Simulation summary

r2SCAN+rVV10 run on half-Heusler BiFeNb (space group F-43m, cubic) finished: computed VBM–CBM gap = 0.85 eV
HSEsol run on monoclinic AgCu7O4 (space group P2/m, monoclinic) finished: computed VBM–CBM gap = 1.83 eV
DFT-PBEsol run on cubic MnSi (manganese silicide) (space group Pm-3m, cubic) finished: computed VBM–CBM gap = 0.00 eV [observed: MnSi (P213): band gap = 0 eV (a metal, no gap)]
DFT-PBE run on orthorhombic CuFeY (space group Imma, orthorhombic), biaxial ε∥ = +2%, (001) plane finished: computed VBM–CBM gap = 0.00 eV
DFT-PBEsol run on NaYPb2O6 (space group P4/mmm), on the lattice of NaYSn2O6 finished: computed VBM–CBM gap = 0.00 eV
DFT-PBEsol run on hexagonal AsMnRu (space group P-62m, hexagonal), biaxial ε∥ = +1.5%, (0001) plane finished: computed VBM–CBM gap = 0.00 eV
HSE06@PBE run on Al2SeS (space group R3m), at 6 GPa finished: computed VBM–CBM gap = 1.49 eV
DFT-PBEsol run on orthorhombic CoHfW (space group Fmmm, orthorhombic), biaxial ε∥ = +0.75%, (100) plane finished: computed VBM–CBM gap = 0.00 eV
DFT (LDA) run on monoclinic N6SnZr5 (space group C2/m, monoclinic) finished: computed VBM–CBM gap = 0.00 eV
GLLB-SC run on trigonal CsF6HfK (space group P3m1, trigonal) finished: computed VBM–CBM gap = 12.12 eV
DFT-PBEsol run on trigonal CuFMgN (space group P3m1, trigonal) finished: computed VBM–CBM gap = 0.00 eV
HSE03 run on monoclinic GaO3Sc (space group Cm, monoclinic), cell parameters taken from ScAlO3 finished: computed VBM–CBM gap = 4.63 eV
DFT-HSE06 run on Ga4Al2P3Sb3 (space group P-4m2), P-4m2 order with 44% unlike pairs finished: computed VBM–CBM gap = 0.97 eV
GFN1-xTB (tight binding) run on trigonal C2GeSi9 (space group P3m1, trigonal), (0001)-plane biaxial strain: +2.25%, cell clamped out of plane finished: computed VBM–CBM gap = 0.00 eV
MS2 run on cubic Al2LiNi (space group Fm-3m, cubic), under an applied pressure of 2 GPa finished: computed VBM–CBM gap = 0.00 eV
BLYP run on BaPbTi2O6 (space group Fm-3m) finished: computed VBM–CBM gap = 1.94 eV